First-principles data

Formula  Symmetry  Case  Method  Remark  Result
In5AlN4As2  P3m1  on the lattice of In5AlN4P2  r²SCAN  -  DOS within ~0.4 eV of EF 0.115 states/eV per atom
MnLi2SiTe4  #121  -  TASK  -  calculated band gap 1.7 eV
TlAgMnSnCl6  R3  on the lattice of TlAgMnSnBr6  HSE06  -  maximum atom-resolved spin moment 4.593 μB; median energy of optical excitations 7.777 eV
C11H15CuCl2N2O2  #1  at a pressure of 2 GPa  r2SCAN+D3(BJ)  doubtful  CBM effective mass 4.22 m0
LiBa4Bi3O12  #229  under uniaxial strain of +2% in the [111] direction  MS0  -  calculated smallest valence-to-conduction band gap at the same k-point 1.112 eV
ZrTiPd2Cu2Al2  #115  under uniaxial strain of +0.75% in the [001] direction  r²SCAN  -  DOS within ~0.2 eV of EF 0.435 states/eV per atom; strain energy 0.242 meV atom⁻¹; uniaxial stress (+ tensile, − compressive) 0.591 GPa
Sr2FeIr4Ge3  #115  under uniaxial strain of -0.75% in the [110] direction  PBEsol+DMFT  -  largest screened d-shell local moment in the paramagnetic phase 2.497 μB; largest instantaneous d-shell magnetic moment 2.733 μB
zirconium pentatelluride  #63  -1% (001) biaxial strain  r2SCAN+D3(BJ)  -  maximum distance from Te to its first-shell neighbors 3.607 angstrom; out-of-plane strain ε⊥ for the (001) orientation 0.367 %